Simulation summary

Within WC, hexagonal PrAuPb (#186) is found to have a net magnetic moment μ of 0.85 μ_B/atom. Within hybrid DFT (HSE06), hexagonal NiCu (#187) (in the unit cell of PdCu) is found to have a net magnetic moment μ of 0.33 μ_B/atom. Within rev-vdW-DF2, trigonal Re4S3Se5 (#156) (in the unit cell of W4S3Se5) is found to have a net magnetic moment μ of 0.00 μ_B/atom. Within SCAN+rVV10, tetragonal Mg2CoAg (#123) (in the unit cell of Mg2PtAg) is found to have a net magnetic moment μ of 0.43 μ_B/atom. orthorhombic VTiMo2Te8 (#25) was studied in PBEsol+SOC, where its net magnetic moment μ equals 0.05 μ_B/atom. Within DFT (PBEsol), tetragonal CrAg8 (#139) is found to have a net magnetic moment μ of 0.48 μ_B/atom. Ca3MnCuO5 (Imm2) was studied in DFT (PBEsol), where its net magnetic moment μ equals 0.37 μ_B/atom. tetragonal MnCo2AuN (#123) (in the unit cell of MnCo2CuN) was studied in PBEsol+SOC, where its net magnetic moment μ equals 1.12 μ_B/atom.